DFT results

- SiO2/4H-SiC stack with (0001) and (000-1) interfaces, Si atom (bonded to 3 C at 1.85 to 1.88 Å; 2.0 Å from the defect's centre; 3.2 Å into the 4H-SiC from the interface at the Si face (0001) of 4H-SiC) at a C vacancy (charge +2; 3.8 Å into the 4H-SiC from the interface at the Si face (0001) of 4H-SiC) in a stack: r²SCAN ΔSCF on HSE06 geometries (remark: atoms' shifts narrowly missed their lab check; one small model of the interface; the frozen core made Si's shifts 12% too large in test molecules) ΔE_B(Si 2p) relative to the mean E_B inside the 4H-SiC without the defect 1.02 eV